First-principles data

- Ir (Fm$\bar{3}$m), relaxed [100] tensile loading at a fixed hydrostatic pressure of 8 GPa, with the pressurized crystal as the stress and strain reference: r2SCAN spacing of the Ir-Ir neighbours stretched most by the load at 0% strain in tension 2.700 angstrom, spacing of the Ir-Ir neighbours stretched most by the load at 1% strain in tension 2.709 angstrom, spacing of the Ir-Ir neighbours stretched most by the load at 2.5% strain in tension 2.725 angstrom, spacing of the Ir-Ir neighbours stretched most by the load at 5% strain in tension 2.751 angstrom, spacing of the Ir-Ir neighbours stretched most by the load at 7.5% strain in tension 2.779 angstrom, spacing of the Ir-Ir neighbours stretched most by the load at 10% strain in tension 2.808 angstrom